With r2SCAN, we obtain for YIn2As3 (I4/mmm) a calculated VBM–CBM gap of 0.00 eV.

Calculations on CaGe2S3 (I4/mmm, no. 139) (constrained to the CaSn2S3 lattice) with PBEsol yield a calculated VBM–CBM gap of 0.79 eV.

Calculations on Mg2Zn2S3Se (C2/m, no. 12) with LDA yield a calculated VBM–CBM gap of 0.19 eV.

Calculations on TiFe4Ir (F-43m, no. 216) (under uniaxial strain of -1.2% in the [001] direction) with PBEsol+DMFT yield a calculated VBM–CBM gap of 0.00 eV.

With HSE12s, we obtain for BeAg2GeSe4 (Ama2) a calculated VBM–CBM gap of 0.00 eV.

With HSE06+D3(BJ), we obtain for C10H6As4S4 (Fmmm, no. 69) a calculated VBM–CBM gap of 0.54 eV.

Calculations on C2H6N10O2 (P-1, no. 2) (pressurized to 1.5 GPa) with HSE06+D3 yield a calculated VBM–CBM gap of 4.50 eV.

Calculations on strontium hafnium sulfide (SrHfS3) (Cmcm, no. 63) with rSCAN yield a calculated VBM–CBM gap of 1.37 eV.

With HSE06, we obtain for Ba2ZnCd (Imm2) a calculated VBM–CBM gap of 0.00 eV.

With HSE06, we obtain for Cs2InH5 (P4/mmm, no. 123) (under uniaxial strain of +2% in the [110] direction) a calculated VBM–CBM gap of 2.51 eV.

With HSE06, we obtain for Ba2LuO3F (P4/nmm) a calculated VBM–CBM gap of 4.90 eV.

With N12-SX, we obtain for Hf2TiS5Se (P3m1, no. 156) a calculated VBM–CBM gap of 0.71 eV.

Calculations on carbon diselenide (CSe2) (Cmce, no. 64) with TASK yield a calculated VBM–CBM gap of 3.22 eV.

With mBEEF, we obtain for Y2Pt4ZnPb3 (P-4m2) a calculated VBM–CBM gap of 0.00 eV.

Calculations on Ta8N (P42/mnm, no. 136) with HSE06 yield a calculated VBM–CBM gap of 0.00 eV.

With HSE06, we obtain for Cs4Mg2Cd2Sb3As (Fmm2, no. 42) (pressurized to 1 GPa) a calculated VBM–CBM gap of 0.87 eV.

With HSE06, we obtain for Sr3Cr2O8 (R-3m, no. 166) a calculated VBM–CBM gap of 0.00 eV.

With HSE06+D3, we obtain for C4H10Cl2N10Zn (C2/c, no. 15) (+1.2% equibiaxial strain in (001)) a calculated VBM–CBM gap of 5.75 eV.

With HSE03, we obtain for Zr4GaSiC2 (P-6m2, no. 187) a calculated VBM–CBM gap of 0.00 eV.

Calculations on FeMg6Ge2 (P-62m) with HSE03 yield a calculated VBM–CBM gap of 0.00 eV.

With HSE06, we obtain for Ga3Y4BN8 (P3m1, no. 156) a calculated VBM–CBM gap of 1.31 eV.

Calculations on aluminum tetraoxycarbide (Al4CO4) (Cmc21, no. 36) (under uniaxial strain of +1% in the [100] direction) with HSE06 yield a calculated VBM–CBM gap of 5.18 eV.

With HSE06, we obtain for Cu2Al3 (P-3m1, no. 164) (+0.8% equibiaxial strain in (10-10)) a calculated VBM–CBM gap of 0.00 eV.

With PBEsol, we obtain for Fr3Bi (P63/mmc, no. 194) a calculated VBM–CBM gap of 0.00 eV.